La3CuPbS7 (space group P63) by sX-LDA => computed smallest direct gap 1.705 eV
SrMg₃PbN₄ (space group Cm), uniaxial strain ∥ [001]: -1.5% by HSE06 hybrid DFT => computed smallest direct gap 1.382 eV
K₂NaYCl₆ (space group R3̄), -1.5% (0001) biaxial strain by vdW-DF3-opt2 => computed smallest direct gap 5.215 eV
Cs₂InBiI₆ (space group Fm3̄m) by HSE06 hybrid DFT => computed smallest direct gap 0.689 eV